When a freestanding anatase (I41/amd) TiO₂ (001) slab with 6 cation layers (biaxial strain ε = -2%, bare surfaces) is calculated with HSE06 on r²SCAN+rVV10 geometries (remark: this method missed its lab check; the k-mesh can miss a band edge), the E_vac − E_VBM(bulk) averaged over both surfaces is 8.14 eV.